tetragonal Mg2Y3 (P4/mmm, tetragonal)
functional: MEAM (force field)
min. optical phonon freq. at Γ (imag. as negative): 45.73 cm^-1

Sr2AgZn (P4/mmm)
functional: LDA
min. optical phonon freq. at Γ (imag. as negative): 57.62 cm^-1

BaAuIn2Si (I4mm)
functional: PET-MAD-S 1.6 (machine-learned potential)
min. optical phonon freq. at Γ (imag. as negative): 69.28 cm^-1

trigonal MgCd2HgTe4 (P3m1, trigonal)
functional: MACE-MPA-0+D3(BJ) (machine-learned potential)
min. optical phonon freq. at Γ (imag. as negative): 19.61 cm^-1

orthorhombic Ti7Rh (Immm, orthorhombic)
functional: GGA-PBEsol
min. optical phonon freq. at Γ (imag. as negative): 73.57 cm^-1

tetragonal MnPd8 (I4/mmm, tetragonal)
functional: SevenNet-0 (machine-learned potential)
min. optical phonon freq. at Γ (imag. as negative): 86.16 cm^-1

tetragonal SrCaAg2 (P4/mmm, tetragonal)
functional: GGA-PBEsol
min. optical phonon freq. at Γ (imag. as negative): 66.06 cm^-1

monoclinic La2AgSi (P21/m, monoclinic)
functional: GGA-PBEsol
min. optical phonon freq. at Γ (imag. as negative): 55.34 cm^-1

tetragonal Co2Ni (I41/amd, tetragonal)
functional: GGA-PBEsol
min. optical phonon freq. at Γ (imag. as negative): 125.9 cm^-1

tetragonal NbAu4 (I4/mmm, tetragonal)
functional: GGA-PBEsol
min. optical phonon freq. at Γ (imag. as negative): 50.80 cm^-1

hexagonal Ca6NiSb2 (P-62m, hexagonal)
functional: SevenNet-l3i5 (machine-learned potential)
min. optical phonon freq. at Γ (imag. as negative): 53.78 cm^-1

trigonal Na2ThP2 (P-3m1, trigonal)
functional: GGA-PBEsol
min. optical phonon freq. at Γ (imag. as negative): 124.7 cm^-1

orthorhombic Rh3Ga (Pmmn, orthorhombic)
functional: GGA-PBEsol
min. optical phonon freq. at Γ (imag. as negative): 97.30 cm^-1

trigonal RuIrPd (P3m1, trigonal)
functional: GGA-PBEsol
min. optical phonon freq. at Γ (imag. as negative): 58.24 cm^-1

monoclinic In4AsSb3 (C2/m, monoclinic)
functional: GGA-PBEsol
min. optical phonon freq. at Γ (imag. as negative): 50.17 cm^-1

monoclinic RhPt2Pd8 (C2/m, monoclinic)
functional: PET-OMat-S (machine-learned potential)
min. optical phonon freq. at Γ (imag. as negative): 87.93 cm^-1

ScAg2Zn (P4mm)
functional: GGA-PBEsol
min. optical phonon freq. at Γ (imag. as negative): 117.2 cm^-1

tetragonal Fe2GeSi (P4/mmm, tetragonal)
functional: r²SCAN
min. optical phonon freq. at Γ (imag. as negative): 164.4 cm^-1

monoclinic ZnSnPSb (Cc, monoclinic)
functional: PET-OMat-S (machine-learned potential)
min. optical phonon freq. at Γ (imag. as negative): 58.31 cm^-1

tetragonal SnGeSe4 (P-42c, tetragonal)
functional: GGA-PBEsol
min. optical phonon freq. at Γ (imag. as negative): 41.15 cm^-1

monoclinic Ti6C5O (C2/m, monoclinic)
functional: MACE-MPA-0 (machine-learned potential)
min. optical phonon freq. at Γ (imag. as negative): 210.5 cm^-1

PbCd2Se3 (C2/c)
functional: MACE-MPA-0 (machine-learned potential)
min. optical phonon freq. at Γ (imag. as negative): 20.77 cm^-1

Sc3AsTe3 (P21/m)
functional: SevenNet-0 (machine-learned potential)
min. optical phonon freq. at Γ (imag. as negative): 37.09 cm^-1

monoclinic Ag2Cu3Al2 (C2/m, monoclinic)
functional: MACE-MPA-0 (machine-learned potential)
min. optical phonon freq. at Γ (imag. as negative): 77.08 cm^-1